Calculated properties

A neutral C interstitial in Mg6In2Ga in P-62m (27-atom cell, from the pure elements) was studied in LAK (remark: doubtful: it includes the strain energy of another functional's geometry), where its ΔEf equals 2.11 eV.